Calculated properties

Formula & Symmetry & System & Theory & Result \\
\hline
TiGeO3 & R-3 & - & HSE & computed band gap E_g 2.07 eV \\
NaSb(BO3)2 & R-3c & - & r²SCAN & crystal density 4.01 g/cc; cohesive energy 5.51 eV atom⁻¹ \\
Ge2 Hf3 Tc3 Zn1 & P-62m, no. 189 & - & r²SCAN & enthalpy of formation -0.54 eV atom⁻¹ \\
B2 C1 Ni2 Yb1 & I4/mmm, no. 139 & - & r²SCAN & net magnetization 0.00 μB per atom \\
As2 Nb1 & C2/m, no. 12 & - & a learned potential, Reuss's bound at 300 K, on a structure that the potential relaxed and DFT didn't & MLIP-predicted bulk modulus (Reuss average) at 300 K 135.1 GPa \\
Bi2 Se6 Sn3 & C2/m, no. 12 & - & r2SCAN+rVV10 & computed direct gap E_g^dir 0.20 eV \\
H1 I1 Sr1 & P4/nmm, no. 129 & gap: HSE06, wavelength: 532, thickness: 500 & r2SCAN with independent particles and HSE06's gap, at 532 nm & refractive index n at 532 nm (below the direct band gap) 2.04; birefringence at 532 nm (if below the direct band gap) 0.011 \\
Al1 Ge3 Mg2 Pt3 & I-4m2, no. 119 & - & r2SCAN, for the best-conducting or the mean polarisation & energy ħω_pl of the lowest plasma resonance (highest-conductivity or mean polarisation) 16.82 eV \\